Simulation summary

compound  space group  case  theory  remark  result
bare Cu(111)  -  reaction HfCp(NMe2)3 → Hf(C5H5)(NMe2)2* + NMe2* (HfCp(NMe2)3 = (cyclopentadienyl)tris(dimethylamido)hafnium) at a full inhibitor layer of hexafluoroacetylacetone (enol) (bound by Hhfac → C5HO2F6* + ½ H2; 2.7 per nm²), less one molecule per cell,, 1.48 nm² cell  r²SCAN+rVV10  not checked against measurements; the inhibitors move aside, over an unknown barrier  reaction energy (from the separated reactants to the adsorbed products) -0.08 eV
gaseous ZnMe(SiMe3)  -  name: methyl(trimethylsilyl)zinc  ωB97M-V without VV10//ωB97X-D3(BJ)  -  dipole moment 0.40 D
the gas-phase reaction [WH5]2 → 2 WH5  -  -  a collision-limit estimate on CCSD(T)//PBE0-D3(BJ)  not checked against measurements  log10 of an upper bound on the high-pressure rate constant in s⁻¹ (200 °C) -25.3; log10 of an upper bound on the high-pressure rate constant in s⁻¹ (300 °C) -17.5; log10 of an upper bound on the high-pressure rate constant in s⁻¹ (400 °C) -12.1
unsupported (001) nanosheet comprising 4 cationic layers of t-Hf0.5Zr0.5O2 (P42/nmc)  -  indices defined for lattice constants 3.6, 3.6, 5.2 Å, hafnium and zirconium occupying alternate planes, double-sided adsorption with 2 H2O per side in a 26 Å² cell  one-shot HSE06 on r²SCAN+rVV10 orbitals and geometries  not checked against measurements; it may have no barrier to the lower form; sensitive to the arrangement of H; only metastable  change in ionisation energy from the bare film (from the bulk band edge, mean of both faces) -2.35 eV
an O vacancy in amorphous InGaZnO4 of low density (4.75 g/cm³)  -  168-atom sample no. 4  r2SCAN  a learned potential made the glass; not checked against measurements  mean energy over all O sites, relative to the most stable form found (charge +2, each only locally relaxed) 1.71 eV; standard deviation of the energy over all O sites (charge +2, each only locally relaxed) 0.75 eV
clean W(110)  -  reaction [C5H7O2]* + MoCp2H2 → H* + [C5H7O2]MoH(C5H5)2* (MoCp2H2 = bis(cyclopentadienyl)dihydridomolybdenum) at a full inhibitor layer of acetylacetone (enol) (bound by Hacac → C5H7O2* + ½ H2; 2.7 per nm²), 1.48 nm² periodic slab, gas held at 10 Pa  transition-state theory on r²SCAN+rVV10  not checked against measurements; from a constrained structure, not a true saddle; the final products' energy is unknown; with estimated vibrations  log10 of the net rate per site in s⁻¹, ignoring competing reactions (150 °C) -61.7; log10 of the net rate per site in s⁻¹, ignoring competing reactions (250 °C) -50.1; log10 of the net rate per site in s⁻¹, ignoring competing reactions (350 °C) -42.2
an isolated pair of neutral Cr and Ag atoms  -  lowest electronic state found, classical scattering by the repulsive part of the potential, by centre-of-mass energy  scalar-relativistic Hartree-Fock  not checked against measurements  momentum-transfer cross section (at 100 eV) 4.21 Å²; momentum-transfer cross section (at 300 eV) 2.53 Å²; momentum-transfer cross section (at 1000 eV) 1.39 Å²; momentum-transfer cross section (at 3000 eV) 0.733 Å²
β-Si3N4(0001) slab carrying 6.0 OH and 6.0 NH surface groups per nm²  -  (ethylcyclopentadienyl)(pyrrolyl)ruthenium adsorbed, lateral cell area: 1.50 nm²  transition-state theory on r²SCAN+rVV10  not checked against measurements; the slab has a lower form  Arrhenius activation energy of molecular desorption (250 °C) 0.97 eV; log10 of the prefactor of molecular desorption in s⁻¹ (250 °C) 18.3; log10 of the rate constant of molecular desorption in s⁻¹ (150 °C) 6.7; log10 of the rate constant of molecular desorption in s⁻¹ (250 °C) 9.0; log10 of the rate constant of molecular desorption in s⁻¹ (350 °C) 10.4; log10 of the rate constant of molecular desorption in s⁻¹ (450 °C) 11.5
monoclinic zirconium oxide  P2_1/c  carbon substituting for oxygen, charge +1, spin 1/2, on the O site with 3 Zr at a mean 2.09 Å, about C1 symmetry, nucleus: Zr with 6 O at 2.08 to 2.26 Å and 1 C at 2.29 Å, 2.29 Å from the atom with the most spin  PBEsol on HSE06 geometries  this charge is never the stable one; the isotropic part lacks core polarization  axial ⁹¹Zr hyperfine coupling b (A∥ = a + 2b) -2.01 MHz
solid Zr(C8H16NO)4 (C8H16NO has SMILES CC(C)N=C([O-])C(C)(C)C)  -  molecular crystal, space group Cc, 2 formula units per primitive cell  r²SCAN-D4//rev-vdW-DF2  the same calculation in rev-vdW-DF2 missed its lab check on differences between like compounds; melting and decomposition are ignored; this method overstates metal-organics' vapor pressures, on average over tenfold  log10 of the vapor pressure in Pa (25 °C) -4.8; log10 of the vapor pressure in Pa (200 °C) 3.7; log10 of the vapor pressure in Pa (250 °C) 5.1; log10 of the vapor pressure in Pa (300 °C) 6.2; sublimation temperature at a vapor pressure of 1 Torr 426 K
substitutional F on one Si site 1.9 Å below the Si-terminated PtSi(011) surface  -  unit cell with b < a < c  rev-vdW-DF2  metastable, as a structure with a displaced host atom lies over 1 eV lower  height of F above the clean surface's top atoms -2.13 Å; displacement of F from the lattice site 0.76 Å; distance from F to the nearest Pt 2.29 Å; Bader charge of F -0.68 e; largest displacement of a host atom 0.53 Å
zinc-blende BP  F-43m  O on P's site, charge +1  PBEsol  -  on-site force constant of O (softest direction) 8.3 eV/Å²; on-site force constant of O (intermediate direction) 13.8 eV/Å²; on-site force constant of O (stiffest direction) 13.8 eV/Å²